* trigonal InGeTe$_{3}$ (P$\bar{3}$1m, trigonal): r2SCAN+rVV10 enthalpy of formation -0.27 eV/atom
* monoclinic RuBa$_{2}$O$_{2}$Se$_{2}$ (C2/m, monoclinic), at 300 kelvin: r2SCAN lattice thermal conductivity 4.4 W/(m K), κ$_{L}$ (isotopically pure) 4.5 W/(m K), lattice contribution to the thermal conductivity with 100 nm grains 3.1 W/(m K), thermal diffusivity α (lattice only) 2.6 mm²/s, constant-volume volumetric heat capacity ρc_v 1.68 MJ/(m³ K), anharmonic linewidth/frequency (heat-capacity-weighted, %) 1.5
* monoclinic ZnLiKO$_{2}$ (C2/m, monoclinic): r2SCAN computed band-gap energy 2.87 eV
* orthorhombic IrMg$_{2}$BiO$_{8}$ (Cmmm, orthorhombic), at 600 kelvin: r2SCAN 50% quantile of the κ$_{L}$-weighted phonon frequency distribution 66 1/cm, 90% quantile of the κ$_{L}$-weighted phonon frequency distribution 175 1/cm
* trigonal ordered MoSe$_{0.5}$S$_{1.5}$ (P3m1, trigonal), at 600 kelvin: r2SCAN+rVV10 median phonon MFP for thermal transport 69 nm, median phonon group velocity (heat-carrying modes) 3.4 km/s, median heat-carrier lifetime 16 ps
* hexagonal disodium diselenide (P6$_{3}$/mmc, hexagonal): r2SCAN+rVV10 root-mean-square displacement of sodium along the c axis at 298 K 0.159 Å, rms vibrational amplitude of sodium in a direction perpendicular to c at 298 K 0.146 Å, root-mean-square displacement of selenium along the c axis at 298 K 0.125 Å, rms vibrational amplitude of selenium in a direction perpendicular to c at 298 K 0.139 Å
* rhombohedral Mg(OTf)2 (R$\bar{3}$, rhombohedral), valence-band holes: r2SCAN+SOC (remark: The holes are so heavy that they may hop rather than move in bands, which the calculation assumes) max. power factor/τ (T = 300 K) 14 ×10¹⁰ W/(m K² s), max. power factor/τ (T = 600 K) 15 ×10¹⁰ W/(m K² s), max. power factor/τ (T = 900 K) 14 ×10¹⁰ W/(m K² s)
* α-KNO3 (Pnma), holes: r2SCAN+SOC (remark: The holes are so heavy that they may hop rather than move in bands, which the calculation assumes) S at carrier concentration 1e+18 cm⁻³ and T = 300 K 772 uV/K, S at carrier concentration 1e+19 cm⁻³ and T = 300 K 573 uV/K, S at carrier concentration 1e+20 cm⁻³ and T = 300 K 375 uV/K, S at carrier concentration 1e+21 cm⁻³ and T = 300 K 180 uV/K
* monoclinic bismuth(III) bromide (C2/m, monoclinic): r2SCAN+rVV10 shortest Bi–Br bond length 2.87 Å
* tetragonal calcium hydride iodide (P4/nmm, tetragonal), conduction-band electrons: HSE06+SOC S at carrier concentration 1e+18 cm⁻³ and T = 300 K -458 uV/K, S at carrier concentration 1e+19 cm⁻³ and T = 300 K -264 uV/K, S at carrier concentration 1e+20 cm⁻³ and T = 300 K -100 uV/K, S at carrier concentration 1e+21 cm⁻³ and T = 300 K -30 uV/K
* monoclinic Dy$_{2}$Na$_{2}$B$_{2}$TeO$_{10}$ (P2$_{1}$/c, monoclinic): r2SCAN shortest B–O bond length 1.35 Å, shortest Te–O bond length 1.90 Å, shortest Dy–O bond length 2.20 Å, shortest Na–O bond length 2.31 Å
* CaBiCuS3 (P21/m): r2SCAN+SOC (remark: The undoped crystal's own electrons and holes change the coefficient by 10 μV/K or more up to 10¹⁹ per cm³ at 600 K and up to 10²⁰ at 900 K, and the second set's often at heavier doping and lower temperature too. Those values, of which some even have their sign reversed, hang on the gap, and on giving electrons and holes the same relaxation time. r2SCAN usually makes a gap too narrow. HSE06 gives these bands a gap of 1.22 eV) ratio of electrical conductivity to relaxation time at room temperature without doping 7.7e-05 ×10¹⁸ per Ω m s, ratio of electrical conductivity to relaxation time at 600 K without doping 0.042 ×10¹⁸ per Ω m s, ratio of electrical conductivity to relaxation time at 900 K without doping 0.36 ×10¹⁸ per Ω m s